DFT results

crystal & case & method & remark & result \\
\hline
amorphous GaZnO_x (Ga/Zn = 1/2) & Zn atom (bonded to 4 O; 3.16 Å from the defect) at interstitial H (charge -1; as H on metal; nearest metals Ga at 1.6 Å, Ga at 2.4 Å, Zn at 3.0 Å, Zn at 3.2 Å and Zn at 3.3 Å) & HSE06 on r²SCAN geometries & such values missed their lab check; a learned potential made the glass; usually not the lowest form at this charge; includes a lasting rearrangement of the glass & ⁶⁷Zn quadrupole coupling constant (C_Q) 15.4 MHz \\
amorphous In-Zn oxide (In:Zn = 1:5) & Zn atom (bonded to 4 O; 3.24 Å from the defect) at an O vacancy holding one H (charge -1; as H on metal; the missing O was bonded to 1 In and 3 Zn; nearest metals Zn at 1.7 Å, Zn at 1.9 Å, In at 2.1 Å, Zn at 2.6 Å and Zn at 2.9 Å) & r²SCAN & such values missed their lab check; a learned potential made the glass; it may ionize in a larger cell; metals trap two of the electrons, and in HSE06 such forms are almost never as stable as charge +1; the sign means little, as η is near 1 & ⁶⁷Zn quadrupole coupling constant (C_Q) 19.2 MHz; asymmetry parameter η of the electric field gradient tensor 0.99 \\
amorphous InZnO_x (In/Zn = 1/2) & Zn atom (bonded to 4 O; 2.43 Å from the defect) at interstitial H (charge -1; as a hydroxyl; nearest metals Zn at 2.3 Å, Zn at 2.4 Å, In at 2.8 Å, Zn at 3.0 Å and In at 3.0 Å) & HSE06 on r²SCAN geometries & such values missed their lab check; a learned potential made the glass; it may ionize in a larger cell; metals trap two of the electrons, and in HSE06 such forms are almost never as stable as charge +1 & ⁶⁷Zn quadrupole coupling constant (C_Q) 19.2 MHz \\
amorphous GaZnO_x (Ga/Zn = 1/1) & Zn atom (bonded to 4 O; 3.91 Å from the defect) at an O vacancy holding two H (charge +2; as one H on metal and a hydroxyl; the missing O was bonded to 2 Ga and 1 Zn; nearest metals Zn at 1.7 Å, Ga at 1.8 Å, Ga at 3.0 Å, Ga at 3.1 Å and Ga at 3.6 Å) & HSE06 on r²SCAN geometries & such values missed their lab check; a learned potential made the glass; includes a lasting rearrangement of the glass & ⁶⁷Zn quadrupole coupling constant (C_Q) -20.8 MHz \\
amorphous In-Ga-Zn oxide (In:Ga:Zn = 2:1:3) & Zn atom (bonded to 4 O; 3.79 Å from the defect) at an O vacancy holding one H (charge +1; as H on metal; the missing O was bonded to 1 In, 1 Ga and 2 Zn; nearest metals Zn at 1.8 Å, Zn at 1.9 Å, In at 2.2 Å, Ga at 2.3 Å and Zn at 3.4 Å) & HSE06 on r²SCAN geometries & such values missed their lab check; a learned potential made the glass & ⁶⁷Zn quadrupole coupling constant (C_Q) 21.4 MHz \\
amorphous phase of In-Ga-Zn-O with 1:3:6 cation stoichiometry & Zn atom (bonded to 4 O; 3.97 Å from the defect) at an O vacancy holding one H (charge -1; as H on metal; the missing O was bonded to 1 Ga and 3 Zn; nearest metals Zn at 1.5 Å, Ga at 1.7 Å, Zn at 2.0 Å, Zn at 2.3 Å and Ga at 3.4 Å) & HSE06 on r²SCAN geometries & such values missed their lab check; a learned potential made the glass; metals trap two of the electrons, and in HSE06 such forms are almost never as stable as charge +1 & ⁶⁷Zn quadrupole coupling constant (C_Q) 23.8 MHz \\
amorphous phase of In-Ga-Zn-O with 1:2:1 cation stoichiometry & Zn atom (bonded to 4 O; to 3 O without the defect; 3.47 Å from the defect) at an O vacancy holding one H (charge +1; as H on metal; the missing O was bonded to 2 Ga and 1 Zn; nearest metals Ga at 1.7 Å, Zn at 2.2 Å, Ga at 2.9 Å, Ga at 3.0 Å and Zn at 3.3 Å) & LAK on r²SCAN geometries & such values missed their lab check; a learned potential made the glass; includes a lasting rearrangement of the glass & ⁶⁷Zn quadrupole coupling constant (C_Q) 35.7 MHz \\
amorphous InZnO_x (In/Zn = 1/3) & Zn atom (bonded to 4 O; 3.95 Å from the defect) at an O vacancy (charge +2; the missing O was bonded to 1 In and 3 Zn; nearest metals Zn at 2.2 Å, Zn at 2.2 Å, In at 2.6 Å, Zn at 2.6 Å and Zn at 3.5 Å) & HSE06 on r²SCAN geometries & such values missed their lab check; a learned potential made the glass; the sign means little, as η is near 1 & ⁶⁷Zn quadrupole coupling constant (C_Q) 29.3 MHz \\
amorphous GaZnO_x (Ga/Zn = 1/5) & Zn atom (bonded to 5 O; 3.85 Å from the defect) at an O vacancy with one H 2.6 Å away (charge -1; as H on metal; the missing O was bonded to 1 Ga and 2 Zn; the metals nearest to the vacant site are Zn at 1.4 Å, Zn at 1.5 Å, Zn at 1.8 Å, Ga at 2.5 Å and Zn at 2.9 Å) & LAK on r²SCAN geometries & such values missed their lab check; a learned potential made the glass; it may ionize in a larger cell; metals trap two of the electrons, and in HSE06 such forms are almost never as stable as charge +1; the sign means little, as η is near 1 & ⁶⁷Zn quadrupole coupling constant (C_Q) 12.6 MHz \\